Calculated properties

Si2CN4 [Aea2], Zr on C's site | DD-RSH-CAM (remark: this charge state isn't settled) | nearest-neighbor Zr-N distance (charge state -4): 1.90 Å | Zr displacement from the ideal lattice site, charge state -4: 1.46 Å
amorphous indium-gallium oxide (2:1 In:Ga), Ga atom (bonded to 5 O; 3.58 Å from the defect) at interstitial H (charge -1; as H on metal; nearest metals In at 1.9 Å, In at 2.3 Å, Ga at 3.0 Å, Ga at 3.1 Å and In at 3.2 Å) | r2SCAN (remark: not checked against measurements; a learned potential made the glass; usually not the lowest form at this charge; without the cell's charged background, about 0.2 eV higher per unit of positive charge; with the core hole its sign may differ) | initial-state ΔBE(Ga 1s) vs. the Ga mean in the defect-free film: -0.49 eV | initial-state chemical shift of the Ga 1s XPS binding energy from the same atom's defect-free value: -0.15 eV
m-ZrO2, Si_Zr–Mg_Zr, charge -2, C1 symmetry, local vibrational mode: the 3rd highest of 3, mainly a stretch of O-Si | PBEsol at r²SCAN's lattice (remark: its lab check passed, but had no case like this; the structure may be metastable in r2SCAN) | mode frequency (harmonic): 844 cm^-1
amorphous phase of In-Ga-Zn-O with 3:1:1 cation stoichiometry, random O atom, non-defective | LAK with a full core hole on r²SCAN geometries (remark: such values missed their lab check; a learned potential made the glass) | normalized first moment of the O K-edge XAS over 528–548 eV (1 eV broadening, energy axis aligned to the experimental ZnO peak, lowest of 64 sites): 537.88 eV | centroid energy Ec of the O K-edge X-ray absorption spectrum (integration window 528–548 eV, 1 eV broadening, measured ZnO peak as energy calibrant, largest value for 64 sites): 538.99 eV | 1σ spread of the O K-edge absorption centroid over 64 sites: 0.23 eV | O K-edge XAS centroid (528–548 eV, 1 eV broadening, calibrated to the measured ZnO peak), averaged over the 15 sites bonded to 2 In and 1 Ga: 538.37 eV | O K-edge NEXAFS centroid position (528 to 548 eV, broadened by 1 eV, energy axis calibrated on the experimental ZnO peak, mean of the 7 absorbing sites with a first coordination shell of 2 In, 1 Ga and 1 Zn): 538.55 eV | O K-edge XAS centroid (528–548 eV, 1 eV broadening, calibrated to the measured ZnO peak), averaged over the 5 sites bonded to 2 In and 2 Zn: 538.39 eV
reaction Rh(acac)(cod)* → Rh(cyclo[CH2CH2CHCHCH2CHCHCH])(acac)* + H* on Rh(211) precovered with 7.3 CO per nm², 1.78 nm² cell, acac: acetylacetonate, cod: 1,5-cyclooctadiene | harmonic transition-state theory on r²SCAN+rVV10//rev-vdW-DF2 (remark: the same calculation in rev-vdW-DF2 missed its lab check on clean surfaces' barriers; any barrier to entering the layer is left out; the slab's lower magnetic state isn't used; may be too fast, as any rise to the separated fragments isn't counted) | log10 of the reactive sticking probability at 300 °C, assuming no blocking by the layer: 0.0
unpassivated (110) face of rutile-structured SnO2, ordered monolayer of the phosphonic acid C11H23O3P (R-PO(OH)2 → RPO3H* + H*, R = undec-10-enyl, H* on a surface anion), grafting density 4.66 molecules/nm², 2 per simulation cell | BEEF-vdW on rev-vdW-DF2 geometries (remark: this kind of calculation missed its lab check; sensitive to the slab's thickness; such changes were mostly too negative; not every molecule is bonded to the surface; protons moved, so the layer isn't quite the equation's product) | surface-dipole contribution to the work function change on coating (vacuum-level step, no band bending): -1.71 eV
Ru [P6_3/mmc], W_Ru-H_i pair, 96-site cell, d_pair = 2.00 Å, 4 host neighbors in common, CN(H–Ru) = 5 | RPBE on rescaled r²SCAN geometries (remark: not checked against measurements) | pair binding energy (positive when binding is favorable): -0.020 eV
hydrolytic cleavage of the silicon–oxygen bond of the SiO2 model compound Si(OH)2F-OSi(OH)3 by H3O⁺ in aqueous acid, 4 additional explicit H₂O, etchant at 1 mol L⁻¹, associative reaction path | ωB97M-V/SMD//B3LYP-D4 (remark: this method missed its lab check; a structure keeps a stray imaginary mode; probably too high, as the hydronium must stay beside the bond) | electronic energy of INT1 (adduct) relative to the isolated reactants: -34.6 kJ/mol
the reaction MoOCl4* → MoCl4* + O* on Mo(110) precovered with 10.7 CO per nm², 1.12 nm² cell | harmonic transition-state theory on rev-vdW-DF2 (remark: this method missed its lab check on clean surfaces' barriers; it may split as it lands; a ligand has nearly left the adsorbed molecule; the layer rearranges into a higher form than its reference, and a lower one may exist; only an estimate, as no saddle converged) | log10 of the reverse reaction rate per site in s⁻¹ at unit coverages and 300 °C: -2.2
monoclinic HfO2 [P21/c], C on O's site next to La on Hf's site, in its lowest form at each charge | r2SCAN (remark: its two charges lie on unlike sites or axes; not checked against measurements) | (-/2-) charge transition level above the VBM: 2.78 eV | pressure coefficient of ε(-1/-2) − EV: 26 meV/GPa | pressure coefficient of EC − ε(-1/-2): -20 meV/GPa
amorphous indium-zinc oxide (1:1 In:Zn), O atom (bonded to 3 In; to 4 In without the defect; 2.03 Å from the defect) at an O vacancy holding two H (charge 0; as two H on metals; the missing O was bonded to 3 In; nearest metals In at 1.9 Å, In at 2.3 Å, In at 2.4 Å, Zn at 3.2 Å and Zn at 3.3 Å) | r2SCAN (remark: such values missed their lab check; a learned potential made the glass; includes a lasting rearrangement of the glass) | ¹⁷O quadrupole coupling constant (C_Q): 6.07 MHz | electric-field-gradient (EFG) asymmetry η: 0.59
the gas-phase ligand exchange CuCl + Ga(CH3)3 → Cu(CH3) + Ga(CH3)2Cl | CCSD(T)//ωB97X-D3(BJ) (remark: not checked against measurements) | enthalpy change from reactants to products at 298 K: -7.2 kJ/mol
polar Pca2_1 Hf0.5Zr0.5O2(001) slab between the (110) faces of two palladium electrodes shorted together, 8 cation layers, ordered alloy, fcc Pd strained to match the film, abrupt interfaces, single domain, polarization referenced to cubic fluorite, layers numbered along the polarization direction | r²SCAN+rVV10 (remark: not checked against measurements; an electrode reconstructed) | layer-resolved out-of-plane cation–anion polar shift (cation layer 2): 0.31 Å | layer-resolved out-of-plane cation–anion polar shift (cation layer 3): 0.31 Å | layer-resolved out-of-plane cation–anion polar shift (cation layer 4): 0.31 Å | layer-resolved out-of-plane cation–anion polar shift (cation layer 5): 0.32 Å | layer-resolved out-of-plane cation–anion polar shift (cation layer 6): 0.32 Å | layer-resolved out-of-plane cation–anion polar shift (cation layer 7): 0.35 Å
the reaction H2* → 2 H* on Al-terminated RuAl(100) precovered with 20.5 H per nm², 1.07 nm² cell | RPBE//rev-vdW-DF2 | Ea from the adsorbed reactant: 1.31 eV | reverse Ea relative to isolated adsorbed products: 1.09 eV | transition-state energy referenced to the vapor-phase reactant: 1.16 eV | transition-state energy relative to that on the clean surface, both referenced to the gas phase: 0.18 eV
gas-phase abstraction Ru(cymene)(tmm) + CH3 → Ru(cyclo[C(CH(CH3)2)CHCHC(CH2)CHCH])(tmm) + CH4, cymene: p-cymene, tmm: trimethylenemethane | ωB97X-D3(BJ) | ΔS_rxn at 298 K and 1 bar: -13.2 J/(mol K) | ZPE correction to ΔH_rxn: 4.6 kJ/mol
diamond cubic Si [Fd-3m], Bi_Si–Au_Si, charge -1, spin 1/2, about C1 symmetry, nucleus: Si with 3 Si at 2.32 to 2.36 Å and 1 Au at 2.38 Å, with the most spin | HSE06 (remark: the isotropic part lacks core polarization) | isotropic ²⁹Si hyperfine parameter A_iso: -109 MHz | ²⁹Si anisotropic hyperfine parameter b (with A∥ = a + 2b): -24.7 MHz
CoCl2* → CoCl* + Cl* on Co-precovered, Si-terminated CoSi2(111) (5.4 Co/nm²), in-plane cell area 1.12 nm² | rev-vdW-DF2 (remark: this method missed its lab check on clean surfaces' barriers) | Ea from the adsorbed reactant: 0.48 eV | reverse Ea relative to isolated adsorbed products: 0.28 eV | transition-state energy referenced to the vapor-phase reactant: -3.51 eV | transition-state energy relative to that on the clean surface, both referenced to the gas phase: -0.19 eV
the gas-phase abstraction Sc(MeCp)3 + OH → Sc(cyclo[C(CH2)CHCHCHCH])(MeCp)2 + H2O | PBE0-D3(BJ)//ωB97X-D3(BJ) (remark: the same calculation in ωB97M-V missed its lab check on transition metals' reaction enthalpies) | enthalpy change from reactants to products at 298 K: -145.8 kJ/mol
amorphous SiO2 with 4.1 Si-CH3 per nm², N atom (in a molecule with no bond to the surface; bonded to 2 C and Zr; one of 3 alike) of intact adsorbed ZrCp(NMe2)3, coverage 0.69 per nm² | HSE06 ΔSCF on r²SCAN+rVV10 geometries (remark: not checked against measurements; one small patch, and a learned potential made the glass) | core-electron binding-energy shift, N 1s, relative to N bonded to 2 C and Zr in ZrCp(NMe2)3 gas, averaged over 3 such sites: -0.73 eV
uncovered (111) face of platinum, C atom (in C9H15Pt; bonded to 3 H and Pt; 5.7 Å above the adsorbate-free surface's top heavy atom) of the adsorbed product of the step Pt(MeCp)Me3 → C9H15Pt* + H* (Pt(MeCp)Me3 dissociates at a C-H bond of the ring's methyl), at a coverage of 0.94/nm² | RPBE ΔSCF on r²SCAN+rVV10 geometries (remark: its lab check passed, but had no case like this; the program warned about the relaxation's electronic state; the product may have lower forms; a charge-transfer final state, so the main line may lie higher) | C 1s binding energy (referenced to the Fermi level, calibrated to one measured line): 283.86 eV
bulk BAs (F-43m) in which 1.56% of the arsenic sites are occupied by carbon (impurity density 5.7×10²⁰ cm⁻³), neutral dopants in a periodic supercell, undoped r2SCAN lattice parameters, without SOC | LAK on r²SCAN geometries (remark: the same calculation in HSE06 missed its lab check) | m*h,opt: 0.342 m₀ | unscreened Drude plasma energy: 1.52 eV
RhSi [Pnma], phosphorus hopping between interstitial positions, P substitutional on a Si site by kick-out in the ground state, highest saddle of [010] migration, P coordinated by 6 Rh + 4 Si, host Si atoms off their lattice sites | r2SCAN | minimum P-Rh distance: 2.29 Å | minimum P-Si distance: 2.33 Å | distance from P to the nearest ideal Si lattice site (vacant): 1.18 Å | jump length of P: 1.38 Å
gaseous AlBr3(thf), name: tribromo(tetrahydrofuran)aluminium | G0W0@ωB97X-D3(BJ)//ωB97X-D3(BJ) (remark: not checked against measurements) | ionisation energy of occupied level 20, counted from the highest, degenerate levels grouped: 25.3 eV | ionisation energy of occupied level 21, counted from the highest, degenerate levels grouped: 26.5 eV | ionisation energy of occupied level 22, counted from the highest, degenerate levels grouped: 34.0 eV
amorphous form of Ga2O3, O atom (bonded to 3 Ga; 2.73 Å from the defect) at an O vacancy with one H 2.4 Å away (charge -1; as H on metal; the missing O was bonded to 4 Ga; the metals nearest to the vacant site are Ga at 1.2 Å, Ga at 1.5 Å, Ga at 3.2 Å, Ga at 3.4 Å and Ga at 3.4 Å) | LAK on r²SCAN geometries (remark: such values missed their lab check; a learned potential made the glass; metals trap two of the electrons) | ¹⁷O quadrupole coupling constant (C_Q): 6.57 MHz
initially bare GaAs(110), then modified (added Cl: 3.0 per nm²), recoil ejection of GaCl from the surface, kick along the outward normal to the group GaCl as a whole with ligands that it shared with its neighbours, which has 3 Ga-As and 1 Cl-Ga bonds to the surface and whose Ga lies 1.91 Å below the highest atom, 1.35 nm² cell at 0 K, one trajectory after a recoil of 5.882 eV | r²SCAN molecular dynamics | max. GaCl restoring force: 3.31 eV/Å | GaCl height relative to its initial position at maximum force: 0.610 Å | GaCl exit angle relative to the normal as it clears the surface: 25 ° | E∥ of GaCl as it clears the surface: 0.05 eV | E_kin (rot. + vib.) of the outgoing GaCl as it escapes the surface: 0.74 eV | kinetic energy of the substrate when the GaCl group clears the surface: 0.71 eV
wurtzite AlN, N_i–Y_Al, most stable geometry for each charge state | DD-r²SCAN (remark: not checked against measurements) | relaxation volume at charge +1, Fermi level at the top of the valence band: 22.8 Å3 | defect relaxation volume in charge state +1 at EF = E_CBM: 29.8 Å3 | slope of defect formation energy vs. (001) biaxial tensile strain, charge state +1, Fermi level at VBM: -538 meV/% | dE_f/dε for uniaxial stress ∥ [100] (ε > 0 in tension, q = +1, EF = E_VBM, min. over orientations): -236 meV/% | formation energy change per unit tensile strain under [100] uniaxial stress, highest value over orientations, q = +1, EF at the valence band maximum: -125 meV/%
amorphous MgSiO3 network, reaction Si-O + HBr → Si-Br + H-O of one molecule with one Si-O bond, one site chosen for a low-lying TS, bond length 1.64 Å, attacked Si neighbors: 4 O, leaving O neighbors: 2 Si + 1 Mg, angles to the bond: 124°, 130° | transition-state theory on r²SCAN+rVV10 (remark: not checked against measurements; a learned potential made the glass; other bonds change too; the search is unsure in glasses with a metal; includes the molecule's move from another atom, where it may react more easily; rough, as the saddle's unstable mode wasn't resolved; no tunnelling or back reaction) | lg k at 400 °C (rate constant k in s⁻¹, reactant molecule already beside the bond): 5.1 | lg k at 900 °C (rate constant k in s⁻¹, reactant molecule already beside the bond): 8.3
the aqueous cleavage of the Zr-O bond of Zr(OH)3-OZr(OH)3 (a cluster model of ZrO2) by HF, 1 further explicit water, etchant at 1 mol/L, a path on which the metal first binds the new group | ωB97M-V/SMD//B3LYP-D4 (remark: this method missed its lab check; rough, as its top isn't a saddle; the metal has fewer neighbors than in many solids, so may react far more easily than its film; the metal may hold too few waters; ωB97M-V's barriers on metals are below measured ones; forms with a further bridge, which can be much lower, were left out) | activation free energy at 25 °C (largest rise from the reactants or any earlier minimum): 56.5 kJ/mol | log10 of the reaction rate per bond in 1/s from the Eyring equation at 25 °C with 1 M etchant: 2.9
HfSiO4 [I41/amd], Ti on Hf's site next to Y on Hf's site, charge 0, spin 1/2, about C1 symmetry, nucleus: O with 1 Si at 1.67 Å, 1 Ti at 2.04 Å and 1 Hf at 2.69 Å, 2.21 Å from the atom with the most spin | DD-PBE0 on HSE06 geometries | ¹⁷O hyperfine coupling (Axx + Ayy + Azz)/3: -67.4 MHz | ¹⁷O dipolar hyperfine coupling T (A∥ = a_iso + 2T): -69.5 MHz | ¹⁷O quadrupole coupling constant: 7.37 MHz | ∫(ρ↑ − ρ↓) dV over the atom's Voronoi cell: 0.427 electrons
H abstraction from H2O* forming OH* and H* on Ir(211) functionalized with 1.6 acac per nm², 1.82 nm² cell, acac: acetylacetonate | harmonic transition-state theory on RPBE//rev-vdW-DF2 (remark: the layer has a lower arrangement that the search missed; counts from the reactant's rearranged layer; the top may be too high, as its layer is in a higher form than the reactant's; the search may have missed a lower arrangement of the layer; any barrier to entering the layer is left out) | log10 of the reactive sticking probability at 300 °C, assuming no blocking by the layer: -8.4
β-Si3N4(0001) with 6.0 OH and 6.0 NH per nm², surface N atom (bonded to 2 H and 2 Si; donating 2 H bonds to O; 1.3 Å below the adsorbate-free surface's top heavy atom) beside intact adsorbed ZrCl4, coverage 0.67 per nm² | PBEsol ΔSCF on r²SCAN+rVV10 geometries (remark: its lab check passed, but had no case like this; the surface is metastable, as it has a lower form; a bond of the surface opens) | binding energy Eb of the nitrogen 1s level with respect to the vacuum level of the surface without adsorbates (calibrated to one measured line): 405.72 eV | N 1s chemical shift referenced to the substrate's own N 1s line: 2.80 eV
wurtzite ZnO [P6_3mc], Li_i–Cu_Zn, charge +1, spin 1/2, about C1 symmetry, nucleus: Cu with 4 O at 1.87 to 2.29 Å and 1 Li at 2.41 Å, part of the defect and with the most spin | HSE06 (remark: transition-metal guests' couplings missed their lab check; much of the isotropic part may be the PAW potential's error; the orbital term is left out, and may be large) | isotropic hyperfine coupling constant a_iso for ⁶³Cu: -172 MHz